DFT results

When the etch step F2(g) → 2 F (together on a further Si), with the surface's Si-Si and Si-H parted, and Si-H formed (the first reaction of F2 near the Si-Si dimer bond of (*Si)2(*SiH)SiF) on mono-H-terminated Si(100)-(2×1) (one H bonded to each dimer atom) (in-plane supercell area: 1.18 nm2) is calculated with r²SCAN+rVV10 (remark: the saddle may be that of another motion), the F···F separation in the transition state, a bond that is broken is 1.42 Å and the lower bound on the imaginary-mode wavenumber of the transition state is 79 cm-1.